DFT results

We ran PBE0-D3(BJ)//ωB97X-D3(BJ) on the reaction ReF6(g) + Si2H6(g) → Re(SiH3)F5(g) + SiH3F(g) (remark: not checked against measurements; strong spin-orbit coupling is left out) and found that its reaction enthalpy at 298 K is -60.0 kJ/mol.

We ran HISS on a regular Si atom (as a self-trapping site) near the interface of monoclinic HfO2(001) on amorphous SiO2 (0.6 Å into the amorphous SiO2 from interface 1, at a site bonded to 4 O) (remark: one site in one model; the carrier is trapped on other atoms nearby; involves a charge at which the stack's own anions bond to each other; the same calculation in HSE06 missed its lab check) and found that its effective correlation energy U (charge +1) is -0.51 eV.

We ran RPBE//rev-vdW-DF2 on the reaction AlH2(EtCp)* → AlH2* + (EtCp)* on Al/Ru-terminated RuAl(110) (remark: this method puts whole depositions too far uphill; an adsorbate's ring lies on the surface, and has nearly left its metal) and found that its reaction energy (each species adsorbed separately) is -0.05 eV.

When the complex formed by Ge-site P and Ge-site Al in quartz-type GeO2 (charge +1, spin 1/2, about C1 symmetry, nucleus: O with 1 Ge at 1.83 Å and 1 Al at 1.85 Å, with the most spin) is calculated with DFT-HSE06 (remark: HSE06, which gave the structure, may spread the hole too far), the principal ¹⁷O hyperfine value (smallest in size) is 72.0 MHz, the principal ¹⁷O hyperfine value (middle in size) is 74.3 MHz, the principal ¹⁷O hyperfine value (largest in size) is -290 MHz and the core-polarization part of the isotropic ¹⁷O hyperfine coupling is 103 MHz.

When the reaction Si2H6* → 2 SiH3* on Ni/Si-terminated NiSi(111) precovered with 1.9 dmap per nm² (1.54 nm² cell, dmap: 1-dimethylamino-2-propoxide) is calculated with RPBE//rev-vdW-DF2 (remark: the layer has a lower arrangement that the search missed; the clean surface's cell may differ in width), the energy of the transition state less that on the clean surface, both relative to the gas is 0.09 eV.

When the reaction ZrH3* + F* + SiH4(g) → ZrH4* + SiH3F(g) at a top Zr atom (originally bonded to 6 F) on β-ZrF4(-111) (1.80 nm² cell) is calculated with RPBE//r²SCAN+rVV10 (remark: not checked against measurements), the reaction energy of the ligand's uptake is 0.22 eV.

When an O atom (bonded to 3 Ga; 1.98 Å from the defect) at interstitial H (charge +1; as a hydroxyl; nearest metals Zn at 2.4 Å, Ga at 2.6 Å, In at 2.7 Å, Ga at 2.9 Å and Ga at 3.3 Å) in amorphous multicomponent oxide with In, Ga and Zn cations in a mole ratio of 1:4:1 is calculated with DFT-r2SCAN (remark: not checked against measurements; a learned potential made the glass; without the cell's charged background, about 0.2 eV higher per unit of positive charge; with the core hole its sign may differ), the initial-state O 1s binding-energy shift (relative to its element's mean in the defect-free film) is 0.33 eV and the initial-state O 1s binding-energy shift (relative to the same atom without the defect) is 0.34 eV.

When a Hf atom (in C6H16HfN2O; bonded to O and 2 N, and to 2 O of the surface) of the adsorbed product of the step O-Hf(NEtMe)3* + O → O-HfO(NEtMe)2* + NEtMe (earlier: Hf(NEtMe)4 binds at O-H and loses NEtMe as HNEtMe) on α-cristobalite SiO2(101) surface with 4.9 single silanol groups per nm² (coverage 0.61 per nm²) is calculated with HSE06 ΔSCF on r²SCAN+rVV10 geometries (remark: not checked against measurements; the product may have lower forms; less sure for a transition metal in a compound), the core-level Hf 4f7/2 binding-energy shift (relative to Hf bonded to 4 N in gaseous Hf(NEtMe)4) is 1.24 eV.

When a regular Al-O bond near the interface of SiO2 on the polar faces of Al0.25Ga0.75N (0.1 Å into the amorphous SiO2 from interface 1, the metal face, (0001), of Al0.25Ga0.75N against SiO2, total charge 0, reaction: Al-O + H2 → Al-H + H-O) is calculated with DFT-r2SCAN (remark: one path at one site in one model; the reactants have a lower arrangement; not checked against measurements), the energy of the initial state relative to the neutral site alone and H2 in the gas is 0.16 eV.

When Zr-site Co in orthorhombic Si2Zr (Cmcm) is calculated with PBEsol on r²SCAN geometries (remark: not checked against measurements), the solution energy (against bulk Co and bulk Zr) is 2.95 eV.

We ran ωB97M-V//ωB97X-D3(BJ) on the gas-phase formation of Ta(OH)3Cl2 and CH4 from Ta(CH3)(OH)2Cl2 and H2O by protonolysis (remark: this method missed its lab check on activation energies) and found that its activation enthalpy at 298 K (from separated reactants, singlet path) is 15.6 kJ/mol.

When the ligand transfer F* + BCl3 → Cl* + BFCl2, which hands Cl to a top Al atom (originally bonded to 2 O and 2 F) on (0001) surface of fluorinated α-Al2O3, 10.2 F atoms/nm² (1.37 nm² cell) is calculated with RPBE//r²SCAN+rVV10 (remark: not checked against measurements; the starting site has a lower form), the adsorption energy before reaction (negative if bound) is 0.49 eV, the reaction energy (from the separated reactants to the separated products) is -0.29 eV, the reaction energy (from the separated reactants to the adsorbed products, before desorption) is 0.21 eV and the desorption energy of the gaseous product is -0.49 eV.